t-phase ZrO$_2$ (space group P42/nmc) with 25 cation% Sn, fully relaxed, single Zr$_{24}$Sn$_8$O$_{64}$ SQS
functional: DFT (r2SCAN)
remark: the same calculation in r2SCAN+rVV10 missed its lab check; the tetragonal cell is distorted, and is tetragonal only on average
ΔE vs. Pca2_1: 13.6 meV per formula unit

fluorinated α-Al$_2$O$_3$(0001) (5.1 nm⁻² terminal F, 5.1 nm⁻² bridging F) with adsorbed HfCl$_4$, molecular adsorbate, areal density 0.73 nm⁻²
functional: ωB97M-V//r²SCAN+rVV10
remark: not checked against measurements
energy of adsorption, negative when adsorption is favorable: -1.11 eV

amorphous In-Zn oxide (In:Zn = 1:3), O atom (bonded to 1 In and 3 Zn; 2.70 Å from the defect) at interstitial H (charge -1; as a hydroxyl; nearest metals Zn at 2.0 Å, Zn at 2.2 Å, Zn at 2.6 Å, In at 2.6 Å and Zn at 2.7 Å)
functional: LAK on r²SCAN geometries
remark: such values missed their lab check; a learned potential made the glass; it may ionize in a larger cell; metals trap two of the electrons, and in HSE06 such forms are almost never as stable as charge +1
¹⁷O quadrupole coupling constant (C_Q): 1.42 MHz

Si at the Ir Σ3 (112)[1$\bar{1}$0] symmetric tilt GB (fcc), substitutional at an Ir site 3.7 Å from the GB plane, one solute per 0.72 nm²
functional: DFT (r2SCAN)
remark: this method missed its lab check
impurity segregation energy with respect to the substitutional position in bulk Ir (negative = attractive): -0.12 eV

the aqueous cleavage of the Si-Si bond of SiH(SiH3)(OH)-SiH3 (a cluster model of silicon) by F⁻, 3 further explicit waters, etchant at 1 mol/L, associative path
functional: r²SCAN-D4/SMD//B3LYP-D4
remark: this method missed its lab check; the change with temperature is unreliable; rough, as its top isn't a saddle
log10 of the Eyring rate constant per bond (s⁻¹) at 80 °C and 1 M etchant: 2.9

a-Ga-Zn-O (cation ratio Ga:Zn = 5:1), O atom (bonded to 2 Ga and 1 Zn; 3.61 Å from the defect) at an O vacancy (charge +2; the missing O was bonded to 2 Ga and 1 Zn; nearest metals Ga at 2.0 Å, Zn at 2.4 Å, Ga at 2.9 Å, Ga at 3.0 Å and Ga at 3.1 Å)
functional: HSE06 on r²SCAN geometries
remark: such values missed their lab check; a learned potential made the glass; includes a lasting rearrangement of the glass
¹⁷O quadrupole coupling constant (C_Q): 5.51 MHz

tetragonal barium titanate, Cr in an interstitial position ($\mathrm{Cr_{i}}$)
functional: DD-RSH-CAM
remark: the perfect host is probably unstable at 0 K; this charge state isn't settled
shortest Cr–O bond length, q = +6: 1.58 Å
shortest Cr–O bond length, q = +3: 1.81 Å
shortest Cr–O bond length, q = +2: 1.94 Å

gallium arsenide (space group F$\bar{4}$3m), As-site Si at the 30° Ga-core Shockley partial, Burgers vector 1/6⟨112⟩, line along ⟨110⟩, glide plane (111), core structure: glide set, with its core atoms paired along the line, one defect per 16.0 Å of line
functional: DFT (r2SCAN)
remark: this method missed its lab check in Si; includes the potential of a charged line, which depends on the cell
defect–dislocation interaction energy at defect charge q = -1, with attraction counted as positive: 0.01 eV

Ru in place of one Cu atom 1.0 Å below the Al-terminated θ-CuAl2(001) surface
functional: r²SCAN+rVV10 on rescaled rev-vdW-DF2 geometries
remark: the same calculation in rev-vdW-DF2 missed its lab check on pure metals
Ru_Cu defect formation energy with chemical potentials from solid Ru and solid Cu: -1.22 eV
solute segregation energy (zero at the corresponding site 3.5 Å deep, negative where this site is more stable): -0.25 eV

gas-phase dissociative electron attachment e⁻ + iPr-fmd → (CH3)2CHNCNCH(CH3)2 + H⁻, parent molecule: the neutral radical of the N,N'-diisopropylformamidinato ligand
functional: ωB97M-V//ωB97X-D3(BJ)
remark: not checked against measurements
thermodynamic threshold energy at 0 K: 0.69 eV

an O vacancy with added 2 H near the interface of amorphous HfO2 on amorphous InGaZnO4, 5.7 Å into the amorphous HfO2 from interface 1
functional: TASK
remark: one site in one model; one charge is only metastable; the same calculation in HSE06 missed its lab check
(+2/0) charge transition level above the VBM of amorphous InGaZnO$_4$: 3.00 eV

TiN (100), bare, reaction [C2H5O]* + Ru(dmbd)(CO)3 → [C2H5O]Ru(dmbd)(CO)2* + CO (Ru(dmbd)(CO)3 = tricarbonyl(2,3-dimethylbutadiene)ruthenium) at a full inhibitor layer of ethanol (bound by EtOH → C2H5O* + ½ H2; 6.7 per nm²), less one molecule per cell,, 1.78 nm² of surface per supercell
functional: r²SCAN+rVV10
remark: not checked against measurements; a higher saddle may lie on the way; an unconfirmed saddle; its electronic state is in doubt
ΔE‡ (from the adsorbed state): 2.63 eV